{"compound": "hydroxylated monoclinic HfO2(-111) with 2.3 terminal and 2.3 bridging OH/nm²", "system": "reaction O-H* + Mn(iPr-amd)2 → O-Mn(iPr-amd)* + HiPr-amd (first ligand exchange; iPr-amd = N,N'-diisopropylacetamidinato), 1.31 nm² surface cell", "method": "r2SCAN+rVV10", "Mn–O distance for the bond formed in the reaction, in the product [angstrom]": 1.87}